formula; case; functional; remark; transition level above valence band (+5/-1) [eV]; transition level below conduction band (+5/-1) [eV]; transition level above valence band (-1/-2) [eV]; transition level below conduction band (-1/-2) [eV]; transition level above valence band (-2/-4) [eV]; transition level below conduction band (-2/-4) [eV]
tetragonal HfO₂; Co substituting for Hf (Co_Hf); HSE06; "less sure for a partly filled d or f shell; the host's gap may be too narrow; this method missed its lab check"; 1.56; 4.78; 2.10; 4.24; 5.53; 0.81